Computed values

WO3 in P4/nmm by DD-RSH-CAM -> calculated Eg (DD-RSH-CAM) 2.50 eV; vs experimental value: WO3 (P21/c): band gap = 2.6 eV (bulk)